First-principles data

r2SCAN + Boltzmann transport with a constant mean free path predicts that orthorhombic Lu₅Ni₂In₄ (Pbam) (relaxed using the r2SCAN functional, c the shortest axis and b the longest) (remark: this method missed its lab check; so anisotropic that a polycrystal's value can lie far from the mean) has a single-band carrier concentration at 295 K from the absolute value of the mean R_H of 1.84 ×10²² cm⁻³ and a μ_H/λ at 295 K (mean free path λ in nm) of 1.63 cm2/V·s.

r2SCAN + Boltzmann transport with a constant mean free path gives cubic Ti₃AuH₃ (Pm3̄n) (r²SCAN geometry) (remark: this method missed its lab check) a single-band carrier concentration at 295 K from the absolute value of the mean R_H of 1.72 ×10²² cm⁻³ and a μ_H/λ at 295 K (mean free path λ in nm) of 2.12 cm2/V·s.

r2SCAN + Boltzmann transport with a constant mean free path gives Y3Ge4 (Cmcm) (r2SCAN structure, axes a < b < c) (remark: this method missed its lab check) a single-band carrier concentration at 295 K from the absolute value of the mean R_H of 0.915 ×10²² cm⁻³ and a μ_H/λ at 295 K (mean free path λ in nm) of 2.34 cm2/V·s.

LAK + Boltzmann transport with a constant mean free path predicts that NbIrSi (Pnma) (r2SCAN structure, axes b < a < c) (remark: the same calculation in r2SCAN missed its lab check) has a single-band carrier concentration at 295 K from the absolute value of the mean R_H of 1.67 ×10²² cm⁻³ and a μ_H/λ at 295 K (mean free path λ in nm) of 0.779 cm2/V·s.

HSE06 + Boltzmann transport with a constant mean free path predicts that tetragonal LuNi₂Si₂ (I4/mmm) (r²SCAN geometry) (remark: the same calculation in r2SCAN missed its lab check) has a single-band carrier concentration at 295 K from the absolute value of the mean R_H of 32.8 ×10²² cm⁻³ and a μ_H/λ at 295 K (mean free path λ in nm) of 0.197 cm2/V·s.

r2SCAN + Boltzmann transport with a constant mean free path gives LiAg2Al (Fm-3m) (r2SCAN structure) (remark: this method missed its lab check) a single-band carrier concentration at 295 K from the absolute value of the mean R_H of 10.3 ×10²² cm⁻³ and a μ_H/λ at 295 K (mean free path λ in nm) of 0.691 cm2/V·s.

HSE06 + Boltzmann transport with a constant mean free path predicts that LuCu4Al8 (I4/mmm) (r2SCAN structure) (remark: the same calculation in r2SCAN missed its lab check) has a single-band carrier concentration at 295 K from the absolute value of the mean R_H of 4.22 ×10²² cm⁻³ and a μ_H/λ at 295 K (mean free path λ in nm) of 0.842 cm2/V·s.

LAK + Boltzmann transport with a constant mean free path gives AlB2-type ZrB₂ (r²SCAN geometry) (remark: the same calculation in r2SCAN missed its lab check) a single-band carrier concentration at 295 K from the absolute value of the mean R_H of 0.393 ×10²² cm⁻³ and a μ_H/λ at 295 K (mean free path λ in nm) of 7.08 cm2/V·s.

r2SCAN + Boltzmann transport with a constant mean free path predicts that orthorhombic Ag₂BiO₃ (Pnna) (r²SCAN geometry, a < b < c setting) (remark: this method missed its lab check; its Fermi surface is small, so slight doping could change this greatly; so anisotropic that a polycrystal's value can lie far from the mean) has a single-band carrier concentration at 295 K from the absolute value of the mean R_H of 0.0433 ×10²² cm⁻³ and a μ_H/λ at 295 K (mean free path λ in nm) of 7.89 cm2/V·s.

r2SCAN + Boltzmann transport with a constant mean free path gives hexagonal Pt₂B (P6₃/mmc) (r²SCAN geometry) (remark: this method missed its lab check; the lattice has imaginary phonons at 295 K in one or more functionals) a single-band carrier concentration at 295 K from the absolute value of the mean R_H of 5.47 ×10²² cm⁻³ and a μ_H/λ at 295 K (mean free path λ in nm) of 1.31 cm2/V·s.

r2SCAN + Boltzmann transport with a constant mean free path gives hexagonal Zr₆PtSb₂ (P6̄2m) (r²SCAN geometry) (remark: this method missed its lab check; so anisotropic that a polycrystal's value can lie far from the mean) a single-band carrier concentration at 295 K from the absolute value of the mean R_H of 0.777 ×10²² cm⁻³ and a μ_H/λ at 295 K (mean free path λ in nm) of 4.50 cm2/V·s.

PBEsol + Boltzmann transport with a constant mean free path predicts that hexagonal ZrCo₆Ge₆ (P6/mmm) (r²SCAN geometry) (remark: the same calculation in r2SCAN missed its lab check; so anisotropic that a polycrystal's value can lie far from the mean) has a single-band carrier concentration at 295 K from the absolute value of the mean R_H of 2.77 ×10²² cm⁻³ and a μ_H/λ at 295 K (mean free path λ in nm) of 1.43 cm2/V·s.

HSE06 + Boltzmann transport with a constant mean free path gives Rh3In2S2 (R-3m) (r2SCAN structure) (remark: the same calculation in r2SCAN missed its lab check) a single-band carrier concentration at 295 K from the absolute value of the mean R_H of 1.16 ×10²² cm⁻³ and a μ_H/λ at 295 K (mean free path λ in nm) of 2.57 cm2/V·s.

PBEsol + Boltzmann transport with a constant mean free path predicts that C15 TaV₂ (Fd3̄m) (r²SCAN geometry) (remark: the same calculation in r2SCAN missed its lab check) has a single-band carrier concentration at 295 K from the absolute value of the mean R_H of 2.22 ×10²² cm⁻³ and a μ_H/λ at 295 K (mean free path λ in nm) of 3.12 cm2/V·s.

r2SCAN + Boltzmann transport with a constant mean free path gives hexagonal Lu₅Si₃ (P6₃/mcm) (r²SCAN geometry) (remark: this method missed its lab check) a single-band carrier concentration at 295 K from the absolute value of the mean R_H of 0.501 ×10²² cm⁻³ and a μ_H/λ at 295 K (mean free path λ in nm) of 3.51 cm2/V·s.

LAK + Boltzmann transport with a constant mean free path gives Pt5InAs (P4/mmm) (r2SCAN structure) (remark: the same calculation in r2SCAN missed its lab check) a single-band carrier concentration at 295 K from the absolute value of the mean R_H of 2.43 ×10²² cm⁻³ and a μ_H/λ at 295 K (mean free path λ in nm) of 0.636 cm2/V·s.